DFT results

formula & space group & method & energy of mixing from LaInO3 and LaGaO3 in the Pnma structure [meV/atom] \\
\hline
La4In3GaO12 & No. 2 & DFT (PBEsol) & 15.27 \\